Computed values

antipolar Pbca HfO2 (001) slab in vacuum (6 cation layers), indexed on a 10.0 × 5.2 × 5.0 Å cell, with 2 H2O taken up on each face per 52 Å² cell by r²SCAN+rVV10 (remark: this method missed its lab check; the bare film is only metastable) → energy change from the bare film (per H2O taken up, negative if favorable) -1.955 eV
a free-standing (100) film of 6 cation layers cut from antipolar orthorhombic (Pbca) Hf0.5Zr0.5O2, indexed on a 10.0 × 5.2 × 5.1 Å cell, Hf and Zr in alternate planes, with 2 × (O replaced by 2 F) on each face per 27 Å² cell by PBEsol on r²SCAN+rVV10 geometries (remark: not checked against measurements; the bare film is only metastable) → energy change from the bare film (per O replaced by 2 F, taking up HF and giving off H2O, negative if favorable) -2.274 eV